Formula, Space group, Case, Method, Remark, "Elastic dipole P at charge +1, Fermi level at the valence band maximum, with Pij = P δij (positive for expansion of the host) [eV]"
zinc-blende Si0.5Ge0.5, "F-43m, No. 216", "manganese interstitial defect, atomically ordered alloy, minimum-energy site along the migration pathway", GGA-PBEsol, not checked against measurements, 3.1